[r²SCAN+rVV10] polar Pca2_1 ZrO2(001) slab between the (110) faces of two tungsten electrodes shorted together, 8 cation planes thick, bcc W strained to fit the film, abrupt single-domain model, polarization counted from cubic fluorite, with 1/2 O added for each outermost cation at its top interface, polarized away from the top interface, at the interface that the polarization points away from (remark: not checked against measurements): number of contacts per unit area between film O and electrode W atoms = 26.3 per nm², minimum d(O–W) across the interface (film O, electrode W) = 1.97 Å, average O–W contact length (O in the film, W in the electrode) = 2.14 Å, number of contacts per unit area between film Zr and electrode W atoms = 23.8 per nm², minimum d(Zr–W) across the interface (film Zr, electrode W) = 3.03 Å, average Zr–W contact length (Zr in the film, W in the electrode) = 3.53 Å